Relaxed structures from a DFT study of Be on Ga's site at the threading screw (c-type) dislocation in GaN (P63mc)

They can include metastable forms and reference structures, such as a clean host or a free molecule. Learned potentials proposed many of the starting structures, and made any amorphous part.

The defect in the dipole's cell (BeGa335N336, net moment 1 μB), relaxed in r2SCAN:
672
Lattice="17.5781 -19.2567 2.5678 20.6375 19.2567 -2.5087 0 0 10.3674" pbc="T T T"
N 15.379 13.301 -1.384
N 16.967 10.535 -1.335
N 23.315 10.558 -1.303
N 24.894 13.327 -1.292
N 20.14 10.551 -1.241
N 18.543 13.314 -1.184
N 21.719 13.323 -1.159
N 23.287 16.093 -0.989
Ga 13.753 8.699 -0.914
Ga 26.525 8.724 -0.89
N 20.109 16.085 -0.944
Ga 15.347 11.454 -0.795
Ga 15.349 5.948 -0.658
Ga 24.935 5.974 -0.681
Ga 16.944 8.703 -0.682
Ga 23.335 8.721 -0.668
Ga 24.926 11.474 -0.733
Ga 20.139 8.715 -0.597
Ga 18.536 11.46 -0.616
Ga 21.732 11.468 -0.596
Ga 16.931 14.211 -0.566
Ga 18.547 5.961 -0.51
Ga 21.742 5.972 -0.514
Ga 20.124 14.213 -0.457
Ga 23.319 14.221 -0.509
Ga 16.961 3.211 -0.328
Ga 20.156 3.22 -0.281
Ga 23.345 3.233 -0.349
N 4.243 3.238 -0.25
Ga 18.51 16.957 -0.236
Ga 21.698 16.964 -0.223
Ga 12.2 0.461 0.019
Ga 15.392 0.466 -0.009
Ga 18.582 0.468 0.002
Ga 21.768 0.479 0.008
Ga 24.948 0.505 -0.026
N 32.783 3.189 0.008
N 7.493 3.228 0.059
N 9.263 0.386 0.234
Ga 2.625 2.286 0.232
Ga 23.401 -2.264 0.38
Ga 34.439 2.247 0.389
Ga 5.824 2.285 0.353
N 28.279 -3.165 0.502
Ga 13.829 -2.284 0.48
N 9.053 5.949 0.503
N 31.228 5.963 0.475
Ga 26.594 -2.241 0.619
N 29.574 3.219 0.64
Ga 31.222 2.239 0.671
N 10.622 8.704 0.698
N 29.657 8.728 0.734
Ga 24.991 -5.013 0.785
N 8.948 -3.146 0.775
N 10.739 3.212 0.808
N 7.429 -5.927 0.918
Ga 12.245 -5.024 0.906
Ga 10.634 -2.244 0.936
Ga 9.05 2.384 0.872
Ga 7.394 5.031 0.873
Ga 32.862 5.006 0.852
N 28.067 5.963 0.927
N 12.224 5.944 0.973
N 13.795 8.697 1.042
Ga 10.651 -7.772 1.139
Ga 26.574 -7.778 1.083
N 26.488 8.729 1.066
Ga 28.162 -4.995 1.196
N 31.391 -3.168 1.159
Ga 8.988 7.778 1.151
N 15.392 11.442 1.159
N 24.9 11.495 1.223
N 5.811 -3.165 1.315
N 26.511 3.161 1.333
Ga 29.712 5.022 1.315
N 15.376 5.919 1.299
N 24.912 5.948 1.274
N 16.967 8.687 1.273
N 23.319 8.717 1.286
N 18.554 11.465 1.338
Ga 9.063 -4.985 1.361
N 13.804 3.136 1.438
Ga 10.584 5.023 1.391
N 18.557 5.931 1.446
N 21.737 5.944 1.441
N 20.142 8.705 1.356
N 21.727 11.479 1.357
N 16.974 14.227 1.388
N 23.307 14.252 1.446
Ga 7.478 -7.772 1.496
Ga 29.743 -7.788 1.452
N 34.514 -3.168 1.528
Ga 29.763 -2.198 1.536
Ga 12.166 7.786 1.539
Ga 28.116 7.8 1.542
N 20.136 14.237 1.497
N 28.32 0.34 1.648
N 16.978 3.163 1.629
N 23.345 3.177 1.607
Ga 31.331 -5.031 1.694
N 7.16 -0.371 1.663
N 20.163 3.176 1.676
Ga 13.758 10.536 1.651
Ga 26.523 10.564 1.714
N 18.542 16.995 1.717
N 21.708 17.002 1.732
Ga 5.875 -5.032 1.783
N 4.158 -0.391 1.806
Ga 28.138 2.272 1.825
Ga 26.538 5.045 1.809
Ga 15.349 7.782 1.841
Ga 24.935 7.804 1.844
Ga 15.367 13.257 1.849
Ga 7.394 -2.253 1.888
N 1.012 -0.409 1.855
N 32.855 -0.369 1.869
N 36.05 -0.41 1.923
N 15.419 0.393 1.947
N 25.001 0.405 1.938
Ga 13.754 5.026 1.868
Ga 16.951 10.527 1.896
Ga 23.335 10.557 1.926
Ga 24.927 13.317 1.936
N 12.254 0.289 1.975
N 18.598 0.416 1.958
N 21.79 0.421 1.966
Ga 18.547 7.789 1.997
Ga 21.742 7.802 1.999
Ga 20.14 10.546 1.989
Ga 18.54 13.288 2.045
N 29.583 -0.295 2.07
Ga 12.233 2.218 2.054
Ga 16.954 5.04 2.096
Ga 23.345 5.054 2.079
Ga 21.731 13.301 2.07
Ga 4.244 -2.28 2.188
Ga 32.898 -2.291 2.161
N 2.615 2.35 2.189
Ga 20.151 5.048 2.16
Ga 23.317 16.057 2.237
N 15.379 -16.04 2.309
N 18.6 -16.028 2.252
N 17.021 -2.338 2.277
N 20.216 -2.328 2.259
N 23.422 -2.326 2.339
Ga 8.804 0.343 2.309
Ga 15.386 2.286 2.316
Ga 24.951 2.305 2.271
N 34.434 2.34 2.348
N 5.802 2.379 2.303
Ga 20.121 16.042 2.284
N 13.84 -2.363 2.432
Ga 18.571 2.298 2.394
Ga 21.761 2.305 2.39
N 16.995 -13.296 2.504
N 20.209 -13.288 2.511
N 18.617 -5.073 2.484
N 21.817 -5.064 2.533
N 18.607 -10.552 2.606
N 17.011 -7.816 2.629
N 20.215 -7.809 2.616
N 15.421 -5.082 2.583
N 26.658 -2.343 2.597
Ga 2.593 0.46 2.59
Ga 5.713 0.473 2.584
N 13.781 -13.303 2.655
N 23.424 -13.29 2.692
N 15.4 -10.559 2.684
N 21.816 -10.547 2.684
N 25.016 -5.051 2.74
Ga 17.012 -0.454 2.697
Ga 20.193 -0.447 2.698
Ga 23.387 -0.436 2.721
Ga 26.596 -0.432 2.74
Ga 34.465 0.437 2.691
Ga 31.36 0.538 2.709
Ga 37.642 0.45 2.668
N 31.222 2.418 2.652
Ga 17.003 -16.979 2.804
N 13.813 -7.818 2.794
N 23.417 -7.801 2.756
Ga 13.849 -0.46 2.751
N 8.964 2.269 2.828
N 7.423 5.06 2.827
N 32.844 5.072 2.808
N 25.018 -10.551 2.918
N 12.2 -10.541 2.909
N 12.233 -5.092 2.859
N 10.68 -2.422 2.897
N 26.606 -7.797 3.04
Ga 18.621 -3.203 2.976
Ga 21.81 -3.191 3.012
Ga 4.199 3.211 2.976
Ga 15.411 -14.237 3.127
Ga 18.603 -14.226 3.06
Ga 21.792 -14.222 3.147
N 10.61 -7.773 3.097
Ga 15.447 -3.211 3.065
Ga 10.718 -0.536 3.106
N 9.034 7.767 3.109
Ga 17.014 -11.477 3.237
Ga 20.202 -11.468 3.24
Ga 17.03 -5.963 3.202
Ga 20.213 -5.953 3.181
N 28.206 -5.064 3.154
Ga 25.01 -3.167 3.187
Ga 32.869 3.194 3.232
Ga 15.43 -8.725 3.341
Ga 18.615 -8.715 3.256
Ga 21.8 -8.708 3.323
Ga 23.397 -5.942 3.311
N 9.01 -4.993 3.322
Ga 7.377 3.179 3.271
N 29.633 5.026 3.276
Ga 13.825 -11.479 3.387
Ga 23.386 -11.468 3.403
N 29.788 -7.799 3.409
Ga 13.855 -5.976 3.382
Ga 12.304 -3.241 3.363
N 10.629 4.971 3.353
Ga 24.979 -8.711 3.54
N 7.434 -7.756 3.454
N 29.936 -2.491 3.487
N 12.206 7.753 3.497
N 28.07 7.792 3.499
Ga 12.24 -8.708 3.569
Ga 26.563 -5.951 3.612
N 31.417 -5.086 3.645
N 13.791 10.53 3.608
Ga 10.651 -11.47 3.68
Ga 10.656 -5.935 3.725
N 5.843 -4.981 3.742
Ga 28.202 -3.237 3.716
Ga 8.981 5.925 3.727
Ga 31.289 5.941 3.701
N 26.488 10.562 3.67
N 7.427 -2.173 3.847
N 27.966 2.224 3.784
N 13.799 4.985 3.826
N 26.468 5.03 3.765
N 15.379 7.764 3.797
N 24.9 7.797 3.8
N 16.964 10.537 3.849
N 15.373 13.307 3.802
Ga 9.064 -8.697 3.899
Ga 28.153 -8.714 3.873
Ga 29.632 3.199 3.878
Ga 10.575 8.7 3.925
N 20.138 10.552 3.942
N 23.313 10.56 3.88
N 24.893 13.328 3.892
Ga 29.751 -5.969 4.043
Ga 9.079 -3.166 3.979
N 12.244 2.176 3.999
Ga 10.567 3.138 4
N 23.31 5.036 4.032
N 18.555 7.78 3.951
N 21.728 7.793 3.953
Ga 29.703 8.717 3.961
N 18.541 13.316 4
N 21.718 13.324 4.025
Ga 7.477 -5.931 4.145
N 32.978 -2.264 4.113
N 4.251 -2.234 4.144
Ga 29.727 -0.719 4.135
N 16.97 5.011 4.051
N 20.144 5.026 4.113
N 24.878 2.276 4.223
Ga 12.156 5.932 4.2
Ga 28.109 5.968 4.155
N 20.106 16.086 4.24
N 23.286 16.093 4.194
N 15.387 2.246 4.27
N 18.564 2.264 4.348
N 21.733 2.273 4.344
Ga 13.752 8.7 4.27
Ga 26.523 8.726 4.294
Ga 31.385 -3.306 4.419
Ga 15.344 11.457 4.39
Ga 5.893 -3.176 4.54
N 2.638 0.5 4.543
N 5.845 0.534 4.517
Ga 15.347 5.949 4.526
Ga 24.928 5.98 4.503
Ga 16.942 8.704 4.502
Ga 23.332 8.724 4.515
Ga 24.925 11.475 4.451
N 34.481 0.478 4.647
N 37.662 0.489 4.623
Ga 26.514 3.239 4.556
Ga 20.137 8.717 4.586
Ga 18.534 11.461 4.569
Ga 21.73 11.469 4.588
Ga 16.928 14.213 4.619
N 13.779 -0.509 4.708
N 16.982 -0.492 4.652
N 20.164 -0.484 4.652
N 23.319 -0.481 4.674
N 26.402 -0.483 4.7
N 31.296 0.409 4.669
Ga 13.746 3.199 4.66
Ga 18.545 5.963 4.674
Ga 21.737 5.976 4.669
Ga 20.122 14.214 4.727
Ga 23.318 14.221 4.675
N 16.998 -16.919 4.761
Ga 34.516 -3.228 4.752
Ga 23.33 3.24 4.834
N 18.604 -3.228 4.931
Ga 7.504 -0.404 4.902
Ga 28.011 0.49 4.933
N 4.246 3.239 4.934
Ga 16.957 3.212 4.856
Ga 20.149 3.223 4.903
Ga 18.503 16.957 4.949
N 18.602 -14.177 5.015
N 15.396 -3.233 5.022
N 21.81 -3.224 4.969
Ga 4.252 -0.45 5.04
Ga 21.695 16.964 4.961
N 15.401 -14.185 5.082
N 21.801 -14.167 5.101
N 20.216 -5.965 5.136
N 25.019 -3.219 5.146
Ga 1.048 -0.462 5.084
Ga 32.882 -0.506 5.1
N 10.465 -0.406 5.087
N 17.006 -11.446 5.191
N 20.21 -11.44 5.193
N 18.612 -8.706 5.209
N 17.009 -5.969 5.157
Ga 36.074 -0.476 5.153
Ga 12.199 0.461 5.203
Ga 15.388 0.466 5.175
Ga 18.573 0.469 5.186
Ga 21.744 0.48 5.193
Ga 24.882 0.511 5.167
N 7.494 3.229 5.243
N 32.805 3.204 5.194
N 13.803 -11.448 5.342
N 15.406 -8.709 5.295
N 21.819 -8.705 5.277
N 13.798 -5.965 5.339
N 23.425 -5.963 5.268
N 12.169 -3.207 5.327
N 23.413 -11.449 5.357
N 9.263 0.387 5.418
Ga 2.629 2.287 5.416
Ga 15.409 -16.065 5.533
Ga 18.596 -16.053 5.48
N 12.2 -8.705 5.526
N 25.021 -8.716 5.497
Ga 17.011 -2.285 5.505
Ga 20.199 -2.28 5.487
Ga 5.826 2.286 5.537
N 10.608 -11.467 5.637
N 26.625 -5.954 5.571
Ga 23.386 -2.265 5.563
Ga 34.455 2.254 5.572
Ga 17.009 -13.306 5.732
Ga 20.193 -13.298 5.74
N 10.591 -5.936 5.684
Ga 18.614 -5.037 5.713
N 28.25 -3.168 5.676
Ga 13.827 -2.284 5.664
N 9.054 5.951 5.687
N 31.232 5.961 5.658
Ga 18.608 -10.547 5.836
N 28.2 -8.726 5.831
Ga 20.207 -7.789 5.846
Ga 15.428 -5.04 5.813
Ga 21.802 -5.03 5.762
Ga 26.562 -2.244 5.799
Ga 31.259 2.219 5.84
N 29.588 3.197 5.828
Ga 13.829 -13.307 5.881
Ga 23.377 -13.302 5.918
Ga 15.423 -10.551 5.913
Ga 21.795 -10.543 5.913
N 9.021 -8.701 5.856
Ga 17.02 -7.794 5.859
N 10.622 8.708 5.882
N 29.658 8.728 5.917
Ga 13.834 -7.793 6.024
Ga 23.394 -7.786 5.985
N 29.789 -5.951 6
Ga 24.983 -5.017 5.969
N 8.947 -3.146 5.959
N 10.74 3.213 5.992
Ga 32.87 5.009 6.036
Ga 24.982 -10.552 6.145
Ga 12.238 -10.548 6.136
N 7.429 -5.926 6.102
Ga 12.244 -5.024 6.09
Ga 10.634 -2.245 6.121
Ga 9.051 2.385 6.056
Ga 7.395 5.032 6.057
N 28.069 5.96 6.11
N 12.224 5.945 6.157
N 13.794 8.701 6.226
N 26.489 8.728 6.25
Ga 10.651 -7.772 6.323
Ga 26.571 -7.779 6.268
Ga 8.989 7.78 6.335
N 15.387 11.453 6.343
Ga 28.152 -4.991 6.382
N 31.357 -3.154 6.355
N 24.9 11.495 6.406
Ga 9.062 -4.985 6.545
N 5.81 -3.164 6.499
N 26.502 3.17 6.516
Ga 29.717 5.014 6.49
N 15.375 5.921 6.483
N 24.91 5.951 6.459
N 16.965 8.691 6.457
N 20.141 8.707 6.54
N 23.318 8.719 6.47
N 18.552 11.467 6.522
N 21.726 11.48 6.541
Ga 29.74 -7.787 6.636
N 13.804 3.136 6.622
Ga 10.585 5.024 6.575
N 18.556 5.933 6.629
N 21.735 5.946 6.624
N 16.971 14.231 6.572
N 23.306 14.252 6.63
Ga 7.478 -7.772 6.68
N 34.506 -3.166 6.708
Ga 12.166 7.788 6.722
Ga 28.118 7.798 6.726
N 20.133 14.238 6.681
Ga 29.715 -2.189 6.76
N 7.16 -0.371 6.847
N 16.977 3.165 6.813
N 23.339 3.181 6.791
Ga 13.756 10.541 6.835
Ga 31.319 -5.029 6.88
N 28.207 0.366 6.908
N 20.16 3.177 6.86
Ga 26.523 10.563 6.898
N 18.534 16.996 6.902
N 21.704 17.002 6.915
Ga 5.874 -5.032 6.967
N 1.011 -0.409 7.04
N 4.158 -0.39 6.991
Ga 28.135 2.299 7.017
Ga 26.536 5.05 6.993
Ga 15.348 7.784 7.025
Ga 24.934 7.806 7.029
Ga 15.357 13.273 7.03
Ga 7.393 -2.253 7.072
N 32.845 -0.369 7.068
N 36.047 -0.41 7.112
N 15.418 0.393 7.131
N 18.594 0.416 7.143
N 24.974 0.415 7.13
Ga 13.754 5.027 7.052
Ga 16.947 10.533 7.079
Ga 23.334 10.558 7.109
Ga 24.926 13.318 7.119
N 12.253 0.289 7.159
N 21.78 0.423 7.151
Ga 12.233 2.219 7.238
Ga 18.546 7.792 7.181
Ga 21.741 7.803 7.183
Ga 20.139 10.547 7.172
Ga 18.536 13.29 7.228
Ga 32.888 -2.29 7.35
N 29.46 -0.291 7.341
Ga 16.953 5.041 7.28
Ga 20.15 5.05 7.344
Ga 23.343 5.057 7.263
Ga 21.729 13.303 7.253
N 18.606 -16.026 7.436
Ga 4.243 -2.28 7.372
N 20.213 -2.328 7.443
N 2.616 2.35 7.373
Ga 23.315 16.058 7.421
N 15.391 -16.034 7.491
N 17.02 -2.338 7.461
N 23.415 -2.323 7.523
Ga 8.804 0.343 7.493
Ga 15.385 2.287 7.5
Ga 24.946 2.313 7.457
N 34.441 2.337 7.531
N 5.803 2.379 7.487
Ga 20.116 16.045 7.467
N 13.839 -2.363 7.616
Ga 18.57 2.298 7.578
Ga 21.759 2.307 7.574
N 16.998 -13.293 7.687
N 20.211 -13.286 7.695
N 18.616 -5.073 7.667
N 21.816 -5.064 7.717
N 13.787 -13.298 7.839
N 18.608 -10.551 7.79
N 17.012 -7.816 7.813
N 20.215 -7.808 7.8
N 15.421 -5.082 7.767
N 26.641 -2.33 7.773
Ga 2.592 0.46 7.774
Ga 5.712 0.473 7.768
N 31.235 2.398 7.839
N 23.426 -13.289 7.876
N 15.402 -10.557 7.867
N 21.817 -10.546 7.868
N 23.418 -7.799 7.94
N 25.015 -5.047 7.925
Ga 13.848 -0.46 7.935
Ga 17.011 -0.454 7.882
Ga 20.19 -0.447 7.883
Ga 23.378 -0.433 7.908
Ga 26.577 -0.421 7.919
Ga 34.451 0.435 7.881
Ga 37.639 0.45 7.854
Ga 31.299 0.515 7.902
Ga 17.011 -16.978 7.987
N 13.813 -7.818 7.978
N 12.233 -5.092 8.043
N 8.964 2.27 8.012
N 7.423 5.06 8.011
N 32.847 5.067 7.993
N 12.2 -10.541 8.093
N 25.02 -10.547 8.102
N 10.68 -2.423 8.081
Ga 18.606 -14.224 8.244
N 26.609 -7.787 8.225
Ga 15.447 -3.211 8.249
Ga 18.62 -3.203 8.16
Ga 21.808 -3.19 8.196
Ga 4.2 3.211 8.16
Ga 15.415 -14.233 8.31
Ga 21.793 -14.221 8.331
N 10.61 -7.773 8.281
N 28.211 -5.028 8.342
Ga 10.717 -0.536 8.289
N 9.035 7.767 8.293
Ga 17.016 -11.475 8.421
Ga 20.203 -11.467 8.424
Ga 18.616 -8.715 8.439
Ga 17.03 -5.963 8.386
Ga 20.213 -5.953 8.365
Ga 25.009 -3.163 8.37
Ga 32.874 3.185 8.41
Ga 15.431 -8.724 8.524
Ga 21.801 -8.707 8.507
Ga 23.398 -5.941 8.495
N 9.01 -4.993 8.506
Ga 12.303 -3.241 8.546
Ga 7.377 3.179 8.455
N 10.63 4.971 8.537
N 29.643 5.031 8.45
Ga 13.827 -11.476 8.571
Ga 23.388 -11.466 8.587
N 7.434 -7.756 8.638
N 29.787 -7.789 8.593
Ga 13.855 -5.976 8.566
Ga 24.982 -8.706 8.723
N 29.917 -2.357 8.73
N 12.207 7.752 8.681
N 28.072 7.79 8.683
Ga 12.24 -8.708 8.752
Ga 26.57 -5.935 8.794
N 31.403 -5.058 8.828
N 13.793 10.528 8.791
Ga 10.652 -11.471 8.863
Ga 10.655 -5.935 8.908
N 5.843 -4.981 8.926
Ga 28.218 -3.187 8.907
N 26.479 5.022 8.95
Ga 8.981 5.926 8.911
Ga 31.294 5.944 8.883
N 26.489 10.561 8.854
N 7.426 -2.173 9.031
N 28.014 2.23 8.971
N 13.8 4.985 9.01
N 15.38 7.763 8.98
N 24.903 7.793 8.984
Ga 9.064 -8.697 9.083
Ga 28.153 -8.709 9.057
Be 29.831 -0.765 9.061
Ga 29.668 3.21 9.052
N 18.557 7.778 9.134
N 21.73 7.79 9.137
Ga 10.576 8.7 9.109
Ga 29.704 8.717 9.144
Ga 29.748 -5.957 9.227
Ga 9.078 -3.166 9.163
N 12.246 2.176 9.183
Ga 10.568 3.138 9.184
N 16.972 5.01 9.235
N 23.316 5.031 9.217
Ga 7.477 -5.931 9.329
N 32.976 -2.265 9.291
N 4.249 -2.233 9.328
N 20.148 5.024 9.297
Ga 28.116 5.966 9.338
N 24.901 2.274 9.408
Ga 12.157 5.931 9.383
N 15.389 2.246 9.454
N 18.569 2.263 9.532
N 21.744 2.271 9.528
Ga 31.357 -3.264 9.589
Ga 5.892 -3.176 9.723
N 2.63 0.499 9.727
N 5.842 0.533 9.701
Ga 26.541 3.228 9.744
N 16.988 -0.491 9.837
N 20.18 -0.482 9.838
N 31.096 0.271 9.82
N 34.424 0.471 9.835
N 37.642 0.487 9.809
Ga 13.748 3.198 9.844
N 17.001 -16.92 9.945
Ga 34.506 -3.224 9.937
N 13.782 -0.509 9.892
N 23.361 -0.476 9.863
N 26.512 -0.468 9.884
Ga 28.176 0.473 10.03
N 18.609 -3.226 10.115
Ga 7.502 -0.404 10.085
N 18.603 -14.177 10.199
N 15.398 -3.232 10.206
N 21.82 -3.22 10.153
Ga 4.248 -0.449 10.223
N 15.403 -14.186 10.266
N 21.802 -14.167 10.285
N 17.01 -5.968 10.341
N 20.219 -5.963 10.32
N 25.041 -3.209 10.333
Ga 1.037 -0.461 10.267
Ga 32.786 -0.507 10.26
Ga 36.042 -0.474 10.332
N 10.465 -0.406 10.271
N 17.007 -11.446 10.375
N 20.211 -11.439 10.377
N 18.613 -8.705 10.393
N 13.804 -11.449 10.526
N 23.414 -11.448 10.541
N 15.406 -8.708 10.479
N 21.82 -8.703 10.461
N 13.799 -5.964 10.522
N 23.43 -5.959 10.452
N 12.17 -3.206 10.51
Ga 15.411 -16.066 10.718
Ga 18.597 -16.053 10.664
N 12.201 -8.704 10.709
N 25.023 -8.714 10.68
Ga 17.014 -2.285 10.689
Ga 20.206 -2.28 10.67
N 10.61 -11.465 10.82
N 26.633 -5.951 10.753
Ga 17.01 -13.307 10.916
Ga 20.194 -13.297 10.923
N 10.592 -5.936 10.868
Ga 18.616 -5.036 10.897
Ga 21.806 -5.028 10.945
Ga 18.608 -10.546 11.02
N 9.021 -8.701 11.04
N 28.203 -8.726 11.015
Ga 17.021 -7.793 11.043
Ga 20.208 -7.788 11.03
Ga 15.43 -5.039 10.996
Ga 13.83 -13.309 11.064
Ga 23.378 -13.302 11.101
Ga 15.424 -10.551 11.097
Ga 21.796 -10.543 11.097
Ga 13.835 -7.793 11.208
Ga 23.396 -7.784 11.168
N 29.798 -5.953 11.184
Ga 24.982 -10.551 11.329
Ga 12.24 -10.547 11.32
